cubic Ni1 Sn2 in Pa-3; DFT-PBE; computed band gap 0.0 eV
trigonal strontium bromide (SrBr2) in P-3m1; DFT-PBE; magnetic moment per atom 0.0 μ_B/atom
triclinic F6 I1 Tl1 in P1; DFT-r2SCAN; magnetic moment per atom 0.0 μ_B/atom
cubic rubidium hexabromotellurate; rev-vdW-DF2; magnetic moment per atom 0.0 μ_B/atom
Ba3Zn2As4 in C2/m; DFT-PBE; D_calc 5.45 g/cm3; E_hull (compound itself excluded from the hull) -1 meV per atom; crystal binding energy relative to isolated atoms 3.07 eV atom⁻¹; DOS(E_F) 0.09 per eV per atom
Fe2OSe in P4/mmm; r2SCAN+rVV10; D_calc 6.05 g/cm3; E_hull (compound itself excluded from the hull) 140 meV per atom; crystal binding energy relative to isolated atoms 4.64 eV atom⁻¹; DOS(E_F) 0.56 per eV per atom
hexagonal Al1 C1 F1 O3 in P-62c; HSE06, on the structure from HSE06, of the electrons alone, at long wavelengths; refractive index from the HSE06 hybrid functional 1.450; optical birefringence from the HSE06 hybrid functional 0.144
tetragonal potassium nickel trichloride (KNiCl3) in I4/mcm; r2SCAN+U+rVV10 fit to orders, mean field; mean-field Néel temperature T_N from energy mapping 450 K
hexagonal cobalt(II) selenide; DFT-r2SCAN; magnetic moment per atom 0.7 μ_B/atom
orthorhombic As1 Si2 U7 in Aea2; DFT-r2SCAN (remark: the magnetic order is undecided); magnetic moment per atom 0.7 μ_B/atom
monoclinic Al1 B5 C3 Mg1 in Pm; DFT-HSE06; cell volume per atom 9 A^3/atom
orthorhombic Ac1 Cd1 In1 O4 in Pnma; DFT-r2SCAN; cell volume per atom 16 A^3/atom